formula; space group; system; theory; remark; result
orthorhombic ordered TaAs0.5P0.5; Imm2, no. 44; 1 + 1 superlattice; LDA; -; density of states within about 0.4 eV of the Fermi level 0.207 states/eV per atom
orthorhombic titanium germanide Ti3Ge; Cmcm, no. 63; -; OFR2; -; density of states within about 0.4 eV of the Fermi level 0.948 states/eV per atom
orthorhombic Zr-Ti-Ag compound Zr2Ti2Ag; Cmmm, no. 65; 1 + 1 superlattice; r²SCAN+D3(BJ); -; density of states within about 0.4 eV of the Fermi level 1.044 states/eV per atom
tetragonal Sc-Ni-Zn-Au compound Sc2Ni8ZnAu; P-4m2, no. 115; 1 + 1 superlattice; WC; doubtful: it includes the strain energy of another functional's geometry; formation energy -0.4 eV/atom
orthorhombic manganese palladium silicide MnPd2Si; Cmcm, no. 63; -; PBEsol; -; "density 8.686 g/cm³; mean distance to the nearest neighbour 2.480 Å; lattice constant a 3.233 Å; lattice constant b 9.881 Å; lattice constant c 7.081 Å; mean distance from Si to its 11 nearest neighbours 2.652 Å"
SnAt2; -; 2D sheet, two layers, turned 180°, At over Sn; LDA+SOC; -; calculated smallest direct gap 0.872 eV
anti-CdI2-type Ti2O; -; -; RPA@r²SCAN; -; formation energy -1.9 eV/atom
MgCdTe2; P4/mmm; -; SCAN; -; calculated band gap 0.0 eV
tetragonal Ti-Ni compound Ti2Ni3; I4/mmm, no. 139; -; PBEsol; -; "density 7.245 g/cm³; mean distance to the nearest neighbour 2.497 Å; lattice constant a 3.066 Å; lattice constant c 13.25 Å; mean distance from Ni to its 14 nearest neighbours 2.702 Å"
hexagonal yttrium silver germanide YAgGe; P63/mmc, no. 194; -; PBEsol; -; density of states within about 0.4 eV of the Fermi level 0.379 states/eV per atom
TaTiSi4; F222; 1 + 1 superlattice; PET-OMat-S (machine-learned potential); -; bulk modulus 160 GPa
tetragonal Ti-Nb-Al compound TiNbAl2; P4/mmm, no. 123; 1 + 1 superlattice; BLYP; -; formation energy -0.4 eV/atom
LaAlTeSe; Pm; 1 + 1 superlattice; PBEsol; -; "transverse speed of sound in a polycrystal 2.365 km/s; elastic Debye temperature 262.4 K"
orthorhombic scandium aluminum telluride ScAlTe3; Imm2, no. 44; 1 + 1 superlattice; SevenNet-0 (machine-learned potential); -; formation energy -0.7 eV/atom
orthorhombic ordered GeAs0.5P0.5; Amm2, no. 38; 3 + 3 superlattice; PET-OMat-S (machine-learned potential); -; formation energy 0.1 eV/atom
4H-GeC; P63mc; -; SCAN+rVV10; -; volume 12 Å³/atom